One impact of a neutral 25 eV Ne atom on amorphous SiO2 surface with a free OH density of 1.4 nm⁻² (θ = 0° from the surface normal, impact parameter b = 0.34 Å (O, depth 0.6 Å) and 1.46 Å (Si, depth 1.2 Å), T_slab = 0 K, depth = 0 at the topmost host atom, negative above) was studied in r²SCAN molecular dynamics (remark: the total energy wasn't well conserved; one trajectory, not a mean; a learned potential made the glass), where its kinetic energy of the slab (at 41.5 fs) equals 7.32 eV, its kinetic energy of the slab (at 53.5 fs) equals 5.19 eV, its kinetic energy of the slab (at 101.5 fs) equals 5.52 eV, its kinetic energy of the slab (at 152.5 fs) equals 5.96 eV, its kinetic energy of the slab (at 246.5 fs) equals 8.04 eV and its kinetic energy of the slab (at 324.9 fs) equals 7.73 eV.

adsorbed SiHI2 on Si-terminated TaSi2(10-12) carrying 7.9 pre-adsorbed Br per nm² (surface cell area 1.53 nm²) was studied in RPBE//rev-vdW-DF2 (remark: the same calculation in rev-vdW-DF2 missed its lab check on clean surfaces; the surface itself rearranges; an adsorbed state may be short-lived; the layer has a lower arrangement that the search missed; may include a further rebuilding of the surface), where its change in adsorption energy from the clean surface (positive if weaker) equals 2.21 eV.

Within r²SCAN molecular dynamics, one impact of a neutral 25 eV Ar atom on initially bare monoclinic HfO2(-111), after adding 10.7 HF per nm² (incidence along the normal, b = 1.08 Å to F at height 1.5 Å above the top and b = 1.79 Å to F at height 0.9 Å above the top, aimed 0.1 Å from the highest Hf atom, slab at 0 K, depths referenced to the host's highest atom, positive below, negative above) (remark: one trajectory, not a mean) is found to have a distance from the projectile to its nearest atom (at 1.2 fs) of 3.25 Å, a distance from the projectile to its nearest atom (at 7.1 fs) of 2.65 Å, a distance from the projectile to its nearest atom (at 13 fs) of 2.10 Å, a distance from the projectile to its nearest atom (at 19.1 fs) of 1.74 Å, a distance from the projectile to its nearest atom (at 27.3 fs) of 2.00 Å and a distance from the projectile to its nearest atom (at 34.1 fs) of 1.79 Å.

indium on the hafnium site near the interface of a-HfO2 on a-In3GaZn2O8 (d = 2.1 Å from interface 1 (a-HfO2 side), 8-coordinated by O, EF = EV of a-In3GaZn2O8, reservoirs tetragonal In and hcp Hf) was studied in DFT-r2SCAN (remark: one site in one model; not checked against measurements), where its formation energy (charge +1) equals 7.62 eV, its formation energy (charge 0) equals 7.78 eV and its formation energy (charge -1) equals 7.70 eV.

Within LC-ωPBE-D3(BJ)/SMD//B3LYP-D4, Si–O bond rupture on acid hydrolysis of SiH3-OH with H3O⁺ in aqueous medium (3 added explicit waters, c(etchant) = 1 mol/L, along the associative path) (remark: this method missed its lab check; the change with temperature is unreliable; probably too high, as the hydronium must stay beside the bond) is found to have a log10 of the Eyring rate per bond in s⁻¹ (80 °C, 1 mol/L of etchant) of 4.4 and a log10 of the Eyring rate per bond in s⁻¹ (160 °C, 1 mol/L of etchant) of 4.6.

Within rev-vdW-DF2, the reaction CH2CCHC* → CHCCHC* + H* on Al/Cu-terminated θ-CuAl2(101) (remark: not checked against measurements) is found to have a reaction energy (each species adsorbed separately) of 0.65 eV.

A Ni atom occupying a Nb lattice site in tetragonal Nb4N3 in No. 139 (lowest of the nonequivalent sites, elemental-reference or zero-vacancy-energy bounds for the rich limits, equilibrium with other compounds disregarded) was studied in optB86b-vdW on r²SCAN geometries (remark: not checked against measurements), where its solution energy (Nb-rich, Ni from bulk Ni) equals 2.55 eV and its solution energy (N-rich, Ni from bulk Ni) equals 0.53 eV.

the clean MgO(100) surface with an adsorbed Zn_4 cluster (no chemical reaction with the support) was studied in r²SCAN+rVV10 (remark: this method missed its lab check), where its energy of the heaped or upright form less the flat-lying form equals -0.42 eV.

Within LAK ΔSCF on r²SCAN geometries, an O atom (of a hydroxyl; neighbours In at 2.21 Å (which has 6 O), In at 2.27 Å (5 O), In at 2.33 Å (5 O); H at 0.973 Å; 0.97 Å from the defect) at interstitial H (charge -1; as a hydroxyl; nearest metals In at 2.6 Å, In at 2.6 Å, In at 2.8 Å, In at 2.9 Å and In at 3.3 Å) in amorphous In-Ga oxide (In:Ga = 2:1) (remark: a learned potential made the glass; metals trap two of the electrons, and in HSE06 such forms are almost never as stable as charge +1; without the cell's charged background, about 0.2 eV higher per unit of positive charge) is found to have a core-level O 1s binding-energy shift (relative to its element's mean in the defect-free film) of 1.61 eV.

Within PBEsol + non-self-consistent spin-orbit coupling on rescaled r²SCAN geometries, a free-standing 1.22 nm thick (100) film of PtAl in P213 (10 atomic layers, both faces Al/Pt-terminated and cut 0.92 Å above the next Al/Pt layer, with 4.2 O atoms/nm² adsorbed in an ordered layer on the top face, 300 K, current along the less conductive in-plane <100> axis) (remark: not checked against measurements) is found to have a ballistic conductance per width of 3.45 G₀/nm, a ballistic conductance per cross-sectional area of 0.220 ×10¹⁵ S/m², a ratio to the bulk's ballistic conductance per area of 1.11, a ratio to the bulk's conductivity (at the same constant relaxation time) of 0.882 and a ratio to the clean film's ballistic conductance (along the same crystal direction) of 0.769.

Within HISS, the Sn–N complex (Sn_Si–N_Si) in Si (net magnetization 1 μB (q = 0), 0 μB (q = -1)) (remark: this method missed its lab check) is found to have a transition level above valence band (0/-1) of 1.22 eV and a transition level below conduction band (0/-1) of 0.20 eV.

the dissociation of adsorbed SiI3OCH(CH3)2 into adsorbed SiI2OCH(CH3)2 and I on Si/Ti-terminated C54 TiSi2(131) (a < b < c setting) was studied in RPBE//rev-vdW-DF2 (remark: not checked against measurements; an adsorbate has partly split), where its reaction energy (each species adsorbed separately) equals -1.38 eV.

Within DFT-r2SCAN, BeTe in F-43m (in tension along [100], other stresses relaxed) (remark: on a k-mesh that may miss the band edges) is found to have a calculated band gap (at 0% tensile strain) of 2.38 eV, a calculated band gap (at 1% tensile strain) of 2.33 eV, a calculated band gap (at 2.5% tensile strain) of 2.27 eV, a calculated band gap (at 5% tensile strain) of 2.18 eV, a calculated band gap (at 7.5% tensile strain) of 2.10 eV and a calculated band gap (at 10% tensile strain) of 2.02 eV.

Within a collision-limit estimate on r²SCAN-D4//PBE0-D3(BJ), the gas-phase reaction [Cu(iPr-amd)]2 → 2 Cu(iPr-amd) (iPr-amd: N,N'-diisopropylacetamidinato) (remark: not checked against measurements; the functionals disagree widely) is found to have a log10 of an upper bound on the high-pressure rate constant in s⁻¹ (200 °C) of -28.8, a log10 of an upper bound on the high-pressure rate constant in s⁻¹ (300 °C) of -20.0 and a log10 of an upper bound on the high-pressure rate constant in s⁻¹ (400 °C) of -13.9.

Be-substituted InAlP2 (P-4m2, 6.25% of Al atoms replaced, dopant density 6.8×10²⁰ cm⁻³) (ordered alloy, neutral dopants in a periodic supercell, undoped r2SCAN lattice parameters, without SOC) was studied in LAK on r²SCAN geometries (remark: the same calculation in HSE06 missed its lab check), where its calculated change in the band gap on doping (between the host-like band edges) equals -0.015 eV.

Within PBEsol (partly with r²SCAN force constants) + T-matrix, a N interstitial defect in bixbyite In2O3 (charge state +3) (remark: not checked against measurements; the defect's scattering is probably a little low; a charged defect's resonance can depend on the cell's size; rough, as an atom is too loosely held to be harmonic) is found to have a lowest resonant phonon-scattering frequency (sharp or broad, from the scattering phase shifts) of 2.1 THz.

IrO(CH2CHCH2) adsorbed on Ir(100) was studied in optB88-vdW//rev-vdW-DF2 (remark: the same calculation in rev-vdW-DF2 missed its lab check), where its formation energy (against Ir(s), CH4(g), H2O(g) and H2(g)) equals 2.41 eV.

Within harmonic transition-state theory on optB88-vdW//rev-vdW-DF2, Al(C2H5)Cl2(a) → AlCl2(a) + C2H5(a) at the Al-terminated NiAl(100) surface (remark: the same calculation in rev-vdW-DF2 missed its lab check on barriers) is found to have a log10 of the forward rate constant in s⁻¹ (200 °C) of 5.8, a log10 of the forward rate constant in s⁻¹ (300 °C) of 6.8, a log10 of the forward rate constant in s⁻¹ (400 °C) of 7.6, a log10 of the backward rate constant in s⁻¹ (300 °C, per site at unit coverages) of 7.1 and a log10 of the reaction probability per collision from the gas (300 °C) of 0.0.

the aqueous equilibrium [Ru(OH)4(H2O)2] + C2H8O7P2 ⇌ [Ru(C2H5O7P2)(OH)(H2O)2] + 3 H2O (ligand, in any protonation state: 1-hydroxyethane-1,1-diphosphonate) was studied in PBE0-D3(BJ)/SMD//B3LYP-D4 with no outer waters (remark: not checked against measurements, and ωB97M-V/SMD's mean absolute error on binding constants is 9.3 log units), where its log10 of the equilibrium constant at 25 °C equals 18.6.

Within r²SCAN+rVV10, one N2 molecule in amorphous TiO2 (at one cell's bottleneck, in a ring of 7 Ti and 7 O atoms, centred 0.75 Å from the nearest atom of the undisturbed glass, closest contact N to O 2.07 Å, at the transition state) (remark: a learned potential made the glass; bonds of the glass change; a lower path may be missing) is found to have a Bader charge of the molecule of -0.12 e, a bond length in the molecule of 1.125 Å, a largest displacement of an atom of the glass of 1.67 Å, a strain energy of the glass of 2.33 eV and a strain energy that stays once the gas is removed of 0.36 eV.

Within DFT-HSE06, an Au atom occupying a Ga lattice site in GaAs (net magnetization 1 μB (q = -1), 0 μB (q = -2)) is found to have a transition level above valence band (-1/-2) of 0.73 eV and a transition level below conduction band (-1/-2) of 0.62 eV.

Within r²SCAN ΔSCF on HSE06 geometries, an O atom (bonded to 1 Ga at 1.84 Å, 1 Zn at 1.99 Å and 1 In at 2.15 Å; 2.0 Å from the defect's centre; 1.9 Å into the amorphous InGaZn4O7 from the interface) at a Zn vacancy with added H (charge -1; 1.4 Å into the amorphous InGaZn4O7 from the interface) in a stack of amorphous InGaZn4O7 capped with amorphous HfO2 (remark: atoms' shifts narrowly missed their lab check; one small model of the interface; includes a wider rearrangement of the stack; the passivant doesn't stay bonded at the defect) is found to have a core-level O 1s binding-energy shift (relative to the same atom without the defect) of 0.23 eV.

wurtzite Al0.75Sc0.25N with Be on 8.33% of the cation sites and O on 8.33% of the anion sites (stress-free, one quasi-random Al32Sc12Be4N44O4 cell, lowest unconstrained path found for polarization reversal in 48 formula units) was studied in DFT-r2SCAN (remark: not checked against measurements), where its switching barrier equals 64.6 meV per formula unit.

Within r²SCAN + one-dimensional multiphonon theory with HSE06 coupling, O on C's site next to a vacancy of C in 4H-SiC in P63mc (on the hexagonal site of C and the quasi-cubic site of C, net spin 0 μB at charge 0 and 1 μB at charge -1, in a metastable form at charge 0) (remark: such values missed their lab check badly, and real capture can be far faster) is found to have a direct multiphonon capture cross-section at 300 K (electron capture at charge 0) of 7e-16 cm².

Tin atoms randomly occupying tungsten lattice sites in cubic W in No. 229 (6.0 for every 100 atomic sites of the perfect crystal) was studied in LDA on PBEsol geometries, where its density of states at the Fermi level equals 0.43 states/(eV atom).

Within B2GP-PLYP-D3(BJ)//ωB97X-D3(BJ), the gas-phase dissociative electron attachment e⁻ + Fe(CO)3(PF3) → Fe(CO)3 + PF3⁻ (remark: not checked against measurements; a ground state's spin is unsure; spin-contaminated) is found to have a thermochemical threshold energy at 0 K of 2.19 eV.

Within RPBE at r²SCAN's lattice, the Y–P complex (Y_Ge–P_Ge) in hexagonal GeO2 (charge 0, C1 symmetry, local vibrational mode: the highest of 9, mainly a stretch of O-P) (remark: its lab check passed, but had no case like this) is found to have a harmonic wavenumber of 1148 cm-1.

Within ωB97X-D3(BJ), the insertion CoCl2(g) + SiCl2(g) → Co(SiCl3)Cl(g) (remark: a ground state's spin is unsure) is found to have a Hirshfeld charge on the Co in the product of 0.47 e and a Hirshfeld charge on the Si in the product of 0.18 e.

An N atom (in C6H18N3Ti; bonded to 2 C and Ti, and to In of the surface) of the adsorbed product of the step Ti(NMe2)4 → Ti(NMe2)3* + NMe2* on clean (110) surface of InP (surface coverage 0.68 nm⁻²) was studied in r²SCAN ΔSCF on r²SCAN+rVV10 geometries (remark: not checked against measurements; the product may have lower forms), where its core-level N 1s binding-energy shift (relative to N bonded to 2 C and Ti in gaseous Ti(NMe2)4) equals 0.62 eV, its initial-state part of the N 1s shift (relative to N bonded to 2 C and Ti in gaseous Ti(NMe2)4) equals 2.27 eV and its final-state (screening) part of the N 1s shift (relative to N bonded to 2 C and Ti in gaseous Ti(NMe2)4) equals -1.65 eV.

Within collision theory for hard spheres 5 Å across, the ligand-exchange reaction SnCl4 + Al(N(CH3)2)3 → Sn(N(CH3)2)Cl3 + Al(N(CH3)2)2Cl in the gas phase (remark: not checked against measurements; no saddle was found, and the real rate may be far lower; the pair may be trapped as a complex) is found to have a log10 of an upper bound on the rate constant in cm³ molecule⁻¹ s⁻¹ (100 °C, high-pressure limit) of -9.7, a log10 of an upper bound on the rate constant in cm³ molecule⁻¹ s⁻¹ (200 °C, high-pressure limit) of -9.6, a log10 of an upper bound on the rate constant in cm³ molecule⁻¹ s⁻¹ (300 °C, high-pressure limit) of -9.6 and a log10 of an upper bound on the rate constant in cm³ molecule⁻¹ s⁻¹ (400 °C, high-pressure limit) of -9.5.

Within optB88-vdW//rev-vdW-DF2, Ni(CH2CHCH2)Cp adsorbed on Si-terminated NiSi2(111) precovered with 7.8 Cl per nm² (surface cell area 1.15 nm²) (remark: the same calculation in rev-vdW-DF2 missed its lab check on clean surfaces) is found to have a formation energy (against Ni(CH2CHCH2)Cp(g)) of -0.84 eV.

Within PBEsol on HSE06 geometries, the Si–Fe complex (Si_Ga–Fe_Ga) in GaN (charge +1, spin 5/2, about C1 symmetry, nucleus: Ga with 4 N at 1.94 to 1.96 Å, 3.19 Å from the atom with the most spin) is found to have a quadrupole coupling eQVzz/h of ⁶⁹Ga of 5.04 MHz and a net spin on the atom (in its Voronoi cell) of 0.014 electrons.